First-principles data

orthorhombic Ta$_2$VC$_3$(001) slab (Immm, orthorhombic), 4.7 Å slab by DFT (PBE) -> surface energy γ 3.56 J/m^2
NaCl-type YSb(001) slab, 18.3 Å slab by DFT (PBE) (remark: doubtful: it includes the strain energy of another functional's geometry) -> surface energy γ 0.51 J/m^2